{"formula": "open-framework silicon (Si24)", "xc": "HSE", "lowest optical-branch frequency at the BZ center (negative for an imaginary mode) [cm⁻¹]": 61.18}
{"formula": "K2CdSnS4", "sg": "I-4", "case": "1 GPa", "xc": "GGA-PBEsol", "lowest optical-branch frequency at the BZ center (negative for an imaginary mode) [cm⁻¹]": 55.77, "mean high-frequency relative permittivity": 4.835, "isotropically averaged refractive index n(λ → ∞)": 2.199, "Δn (n_e − n_o)": -0.115}
{"formula": "chalcopyrite copper gallium telluride", "case": "[100] axis strained uniaxially by +1%", "xc": "r²SCAN", "lowest optical-branch frequency at the BZ center (negative for an imaginary mode) [cm⁻¹]": 59.71}
{"formula": "NiSn", "sg": "Pmmn", "xc": "HSE", "lowest optical-branch frequency at the BZ center (negative for an imaginary mode) [cm⁻¹]": 79.76}
{"formula": "NbAu5", "sg": "Cmmm", "case": "[001] axis strained uniaxially by -0.8%", "xc": "MACE-MPA-0 (machine-learned potential)", "remark": "doubtful: it relaxed to a cell whose proportions differ from the given one's by over 8%", "lowest optical-branch frequency at the BZ center (negative for an imaginary mode) [cm⁻¹]": 55.36}
{"formula": "Mg2SnPbS2Se2", "sg": "Cm", "xc": "r²SCAN", "lowest optical-branch frequency at the BZ center (negative for an imaginary mode) [cm⁻¹]": 37.78, "mean high-frequency relative permittivity": 9.003, "isotropically averaged refractive index n(λ → ∞)": 3.001}
{"formula": "ordered Sn0.5Ge0.5S0.25Te0.75", "sg": "R3m", "case": "+1.5% (0001) biaxial strain", "xc": "GGA-PBEsol", "lowest optical-branch frequency at the BZ center (negative for an imaginary mode) [cm⁻¹]": 26.92}
{"formula": "ordered Cd0.75Mg0.25S0.75Se0.25", "sg": "R3m", "xc": "PET-OMat-S (machine-learned potential)", "lowest optical-branch frequency at the BZ center (negative for an imaginary mode) [cm⁻¹]": 50.38, "lattice thermal conductivity (κ_xx + κ_yy + κ_zz)/3 at 300 K [W m-1 K-1]": 6.965, "lattice thermal conductivity perpendicular to the c axis at 300 K [W m-1 K-1]": 6.761, "lattice thermal conductivity in the c direction at 300 K [W m-1 K-1]": 7.373, "mean κ_lat of the monoisotopic crystal at T = 300 K [W m-1 K-1]": 7.152}
{"formula": "Zr2PdAl2", "sg": "P4/mbm", "xc": "PET-OMat-S (machine-learned potential)", "lowest optical-branch frequency at the BZ center (negative for an imaginary mode) [cm⁻¹]": 60.32}
{"formula": "LaHI2", "sg": "P63/mmc", "xc": "rVV10", "lowest optical-branch frequency at the BZ center (negative for an imaginary mode) [cm⁻¹]": 18.78}
{"formula": "PbSiGe2", "sg": "C2/m", "xc": "HSE", "lowest optical-branch frequency at the BZ center (negative for an imaginary mode) [cm⁻¹]": 35.17}
{"formula": "ScInAl2N4", "sg": "C2/m", "case": "at 2 GPa", "xc": "GGA-PBEsol", "lowest optical-branch frequency at the BZ center (negative for an imaginary mode) [cm⁻¹]": 165.8, "lattice thermal conductivity (κ_xx + κ_yy + κ_zz)/3 at 300 K [W m-1 K-1]": 13.32, "mean κ_lat of the monoisotopic crystal at T = 300 K [W m-1 K-1]": 13.33}